Relaxed structures from a DFT study of the gas-phase ligand exchange WOF4 + SiH(CH3)3 → WH(O)F3 + SiF(CH3)3

They can include metastable forms and fragments. Learned potentials proposed many of the starting structures.

The products' complex (3 C, 4 F, 10 H, 1 O, 1 Si and 1 W atoms, singlet), relaxed in ωB97X-D3(BJ):
20
pbc="F F F"
W 0.386 -2.428 1.491
F 1.211 -2.617 -0.194
F 1.992 -2.035 2.314
F -1.233 -2.071 0.636
F 0.761 -0.189 0.706
O 0.03 -3.903 2.19
C -0.18 -0.204 -1.951
H -0.614 0.419 -2.751
H -0.843 -1.066 -1.788
H 0.794 -0.58 -2.297
Si 0.007 0.797 -0.406
H -0.269 -1.356 2.666
C -1.605 1.275 0.369
H -1.447 1.79 1.329
H -2.159 1.958 -0.296
H -2.231 0.388 0.548
C 1.168 2.227 -0.606
H 1.328 2.747 0.351
H 2.147 1.893 -0.985
H 0.757 2.955 -1.324

The reactants' complex (3 C, 4 F, 10 H, 1 O, 1 Si and 1 W atoms, singlet), relaxed in ωB97X-D3(BJ):
20
pbc="F F F"
W -0.329 -0.515 2.615
F 1.473 -0.9 2.367
F -1.988 0.187 2.157
F -0.691 -1.9 1.418
F 0.176 1.192 3.142
O -0.648 -1.246 4.083
C -1.608 -0.175 -1.224
H -1.666 -0.29 -2.319
H -2.315 0.614 -0.925
H -1.928 -1.119 -0.76
Si 0.128 0.265 -0.726
H 0.113 0.537 0.764
C 1.358 -1.096 -1.027
H 1.03 -2.038 -0.565
H 1.475 -1.263 -2.11
H 2.344 -0.834 -0.613
C 0.681 1.89 -1.451
H 0.732 1.818 -2.549
H 1.68 2.172 -1.082
H -0.02 2.7 -1.196
